Simulation summary

When the (301) face of PrRu4As12 (Im-3, No. 204) is calculated with r²SCAN, the surface energy is 1.28 J/m2.
We ran r²SCAN on the (11-21) surface plane of Li<sub>2</sub>CaAu<sub>3</sub> (P6<sub>3</sub>/mmc) and found that its surface energy is 0.80 J/m2.
We ran r²SCAN on the (11-21) surface plane of LaPdTl (P-62m) and found that its surface energy is 0.89 J/m2.
When the (0001) surface plane of rosiaite-type calcium metaantimonate is calculated with r2SCAN+rVV10 (remark: may be polar), the surface energy is 2.37 J/m2.
We ran r²SCAN on the (010) surface plane of CsLuMgTe<sub>3</sub> (Cmcm) and found that its surface energy is 0.20 J/m2.
We ran r²SCAN on the (103) surface plane of ThGeO<sub>4</sub> (thorium germanate) (I4<sub>1</sub>/a) and found that its surface energy is 1.24 J/m2.
We ran r²SCAN on the (21-30) surface plane of Ti<sub>2</sub>Mn<sub>3</sub>Ge (P6<sub>3</sub>/mmc) and found that its surface energy is 1.83 J/m2.
We ran r2SCAN+rVV10 on the (021) surface plane of Na<sub>2</sub>PtSe<sub>2</sub> (Cmc2<sub>1</sub>) and found that its surface energy is 0.51 J/m2.